Within optB86b-vdW on r²SCAN geometries, Ag migration by the vacancy mechanism in RuAl in Pm-3m (on Al's site, paired with a vacancy of Al) (remark: not checked against measurements; a structure wasn't relaxed in its final electronic state; a lower, disordered structure isn't counted; the vacancy wasn't relaxed in its final electronic state) is found to have a solute–vacancy binding energy (positive = attractive) of 0.46 eV. Within RPBE on r²SCAN geometries, nickel diffusion via vacancies in Si$_{3}$Ti$_{5}$ in P6$_{3}$/mcm, No. 193 (on the Ti sublattice, in a pair with one Ti vacancy) (remark: not checked against measurements; a lower electronic state may exist) is found to have a solute–vacancy binding energy (positive = attractive) of 0.04 eV. Within PBEsol on r²SCAN geometries, aluminum diffusion via vacancies in Si$_{2}$Ti in Fddd, No. 70 (substitutional on the Si site, paired with V_Si, lattice parameters a < b < c) (remark: not checked against measurements) is found to have a solute–vacancy binding energy (positive = attractive) of 0.06 eV. Within DFT-r2SCAN, zinc diffusion via vacancies in HfN in Fm$\bar{3}$m, No. 225 (on the N sublattice, in a pair with one N vacancy) (remark: not checked against measurements) is found to have a solute–vacancy binding energy (positive = attractive) of 0.21 eV. Within RPBE on r²SCAN geometries, ruthenium diffusion via vacancies in CTi in Fm$\bar{3}$m, No. 225 (on the C sublattice, in a pair with one C vacancy) (remark: not checked against measurements) is found to have a solute–vacancy binding energy (positive = attractive) of 0.62 eV. Titanium diffusion via vacancies in CW$_{2}$ in P$\bar{3}$1m, No. 162 (on the W sublattice, in a pair with one W vacancy) was studied in PBEsol on r²SCAN geometries (remark: not checked against measurements), where its solute–vacancy binding energy (positive = attractive) equals 0.02 eV.